According to ωB97X-D3(BJ), gaseous Sb(SH) (name: (sulfanyl)antimony) has a distance between Sb and S of 2.388 Å.